First-principles data

RPBE//rev-vdW-DF2 gives the reaction MoO2(acac)2* → MoO2(acac)* + acac* on Mo(110) precovered with 1.1 acac per nm² (1.75 nm² cell, acac: acetylacetonate) (remark: the program warned about an electronic state; the barrier may be far too high, as the path may not begin at the reactant's lowest pose; the search may have missed a lower arrangement of the layer) an intrinsic activation energy of the surface step, from the adsorbed reactant of 0.37 eV.
RPBE//rev-vdW-DF2 gives the H-transfer step AlH$_{3}$(N(CH$_{3}$)$_{3}$)* → AlH$_{2}$(N(CH$_{3}$)$_{3}$)* + H* on Rh(111) carrying 6.0 preadsorbed Cl per nm² (1.01 nm² cell) (remark: an adsorbed state may be short-lived; it may split as it lands; the saddle has no imaginary mode on a rigid slab; the saddle is mainly another motion than the bond's breaking) an intrinsic activation energy of the surface step, from the adsorbed reactant of 0.07 eV.
optB88-vdW//rev-vdW-DF2 predicts that the reaction Ir(C2H4)2(acac)* → Ir(C2H4)2* + acac* on Ir(111) precovered with 6.2 CH3 per nm² (1.61 nm² cell, acac: acetylacetonate) (remark: the same calculation in rev-vdW-DF2 missed its lab check on clean surfaces' barriers) has an intrinsic activation energy of the surface step, from the adsorbed reactant of 1.77 eV and a transition-state energy referenced to the vapour-phase reactant of 0.79 eV.
RPBE//rev-vdW-DF2 gives the reaction CoCp(CO)* → Co(CO)* + (Cp)* on Co/Si-terminated CoSi2(110) (remark: the path may rise further; only an estimate, as no saddle converged) an intrinsic activation energy of the surface step, from the adsorbed reactant of 1.64 eV.
r²SCAN+rVV10//rev-vdW-DF2 predicts that the reaction Ru(CH2CHCHCH2)(PhEt)* → Ru(PhEt)* + CH2CHCHCH2* on Ru(10-15) precovered with 5.9 O per nm² (1.69 nm² cell, PhEt: ethylbenzene) (remark: the same calculation in rev-vdW-DF2 missed its lab check on clean surfaces' barriers; the layer rearranges into a higher form than its reference, and a lower one may exist; the search may have missed a lower arrangement of the layer; the top lies below the separated reactants or products) has an intrinsic activation energy of the surface step, from the adsorbed reactant of -0.04 eV and a transition-state energy referenced to the vapour-phase reactant of -3.35 eV.
optB88-vdW//rev-vdW-DF2 predicts that the splitting of surface-bound CH$_{3}$CHCH$_{3}$ into surface-bound CH$_{3}$CCH$_{3}$ and one hydrogen adatom on the nickel/silicon-terminated (010) face of NiSi (b the shortest axis, c the longest) (remark: the same calculation in rev-vdW-DF2 missed its lab check) has an intrinsic activation energy of the surface step, from the adsorbed reactant of 1.16 eV.
r²SCAN+rVV10//rev-vdW-DF2 predicts that the reaction Ni(tmeda)Cl2* → Ni(tmeda)Cl* + Cl* on Al/Ni-terminated NiAl(110) precovered with 7.3 CH3 per nm² (1.64 nm² cell, tmeda: tetramethylethylenediamine) (remark: the same calculation in rev-vdW-DF2 missed its lab check on clean surfaces' barriers; only an estimate, as no saddle converged; may be bound too weakly, as this method favours another spin) has an intrinsic activation energy of the surface step, from the adsorbed reactant of 0.73 eV.
optB88-vdW//rev-vdW-DF2 gives release of N,N'-dimethylacetamidinate from adsorbed Al(Me-amd)Cl2 as Me-amd*, leaving AlCl2*, on Al/Ru-terminated RuAl(110) (Me-amd: N,N'-dimethylacetamidinate) (remark: the same calculation in rev-vdW-DF2 missed its lab check; the top lies below the separated reactants or products) an intrinsic activation energy of the surface step, from the adsorbed reactant of 0.09 eV and a transition-state energy referenced to the vapour-phase reactant of -2.06 eV.